compound  space group  theory  reflectance (450 nm) [%]  reflectance (550 nm) [%]  reflectance (633 nm) [%]  reflectance (650 nm) [%]
Sr₈IrGa₂  No. 12  r²SCAN  48  50  52  52